DFT results

| formula | space group | functional | result |
|---|---|---|---|
| MnNiCuGa | F4̄3m | r²SCAN | shear modulus 46.9 GPa; Young's modulus 127 GPa; Poisson ratio 0.36; density 8.25 g/cm³; hydrostatic bulk modulus 147 GPa; universal anisotropy index 7.7 |
| Ta₅Mo₄Co | P4/mmm | r²SCAN | site moments (Co) 1.56 μB |